Calculated properties

An O atom (neighbours Zn at 1.92 Å (which has 3 O), In at 2.06 Å (6 O), In at 2.09 Å (4 O); 2.63 Å from the defect) at an O vacancy (charge +2; the missing O was bonded to 3 In; nearest metals In at 2.4 Å, In at 2.5 Å, Zn at 2.8 Å, In at 3.2 Å and In at 3.4 Å) in amorphous oxide of In and Zn in the atomic ratio 2:1 (smeared by 1 eV, energy axis anchored to the peak position measured for ZnO) was studied in r2SCAN with a full core hole (remark: not checked against measurements; a learned potential made the glass), where its O K-edge σ_abs at peak 1 of 3 equals 0.96 Mb, its O K-edge absorption cross section at the 2nd of 3 peaks equals 0.63 Mb and its O K-edge NEXAFS cross section at the 3rd of 3 maxima equals 0.58 Mb.
The solute element Mg at the (111)-oriented free surface of copper (Fm-3m) (vicinal (332) face without reconstruction, 11.7 Å terraces separated by close-packed B ledges (triangular microfacets), one Mg solute per 7.6 Å of ledge, replacing an outermost-layer Cu atom at the centre of the terrace) was studied in GGA-PBEsol, where its vertical distance above the unrelaxed terrace plane equals 0.50 angstrom and its shortest Mg-Cu interatomic distance equals 2.61 angstrom.
Within TASK on r2SCAN geometries, bulk GaSb (F-43m) in which 1.56% of the antimony sites are occupied by selenium (impurity density 2.7×10²⁰ cm⁻³) (periodic dopant array, charge state q = 0, cell fixed to the undoped r2SCAN+rVV10 lattice, no SOC) (remark: not checked against measurements) is found to have a L-valley offset from the conduction band edge in the undoped material of 0.217 eV, a doping shift ΔEL − ΔEc of the CB valley at L relative to the band edge of 0.207 eV, an energy separation of the Δ valley at 0.81 ΓX from the conduction band edge in the undoped material of 0.670 eV and a change in E_valley − Ec on doping for the conduction valley at k = 0.81 ΓX of 0.245 eV.
Within rev-vdW-DF2, PF3* dissociation to PF2* + F* on the RuAl(110) surface exposing both Al and Ru (remark: not checked against measurements) is found to have a reaction energy at infinite separation of the adsorbed species of -0.51 eV.